formula & symmetry & system & method & remark & result & experiment \\
\hline
FrAgCu2S2 & C2/m & - & BEEF-vdW & - & hole mass (harmonic mean over directions) 0.896 m_e & - \\
Mn6PdFe2 & C2/m, No. 12 & biaxially strained by +0.8% in the (001) plane & DFT-r2SCAN & not the ground state; doubtful & density of states within about 0.2 eV of the Fermi level 0.848 states/eV per atom; spin polarisation near the Fermi level -2.14 %; largest spin moment on one atom 3.139 μB & - \\
Sn3In5AuAg3 & Cm, No. 8 & - & DFT-HSE06 & - & calculated band gap 0.00 eV & - \\
trigonal Se & P3121 & +3% uniaxial strain along [11-20] & r2SCAN+D3(BJ) & - & lattice constant c 5.003 Å; density 4.797 g/cm³; mean distance to the nearest neighbour 2.381 Å; shortest distance from Se to its first shell of neighbours 2.381 Å; longest distance from Se to its first shell of neighbours 2.382 Å; mean transverse strain -0.883 % & unstrained Se (gray (hexagonal), P3121): a = 4.36, c = 4.95 Å; unstrained Se (hexagonal (metallic), P3121): density = 4.79 g/cm³ \\
VTaGe & Imma, No. 74 & - & DFT-PBEsol & - & elastic Debye temperature 383.8 K & - \\
TeS2 & R-3m & - & r2SCAN+D3(BJ) & - & lattice constant a 3.789 Å; lattice constant c 17.93 Å; density 4.284 g/cm³; mean distance to the nearest neighbour 2.676 Å & - \\
Al2Ru & I4/mmm, No. 139 & biaxially strained by +1.5% in the (100) plane & PET-OMat-S (machine-learned potential) & - & volume 14.3 Å³/atom & - \\
CrCs2ClBr5 & I4mm, No. 107 & ferromagnetic configuration & AM05 & - & net moment 0.23 μB/atom & - \\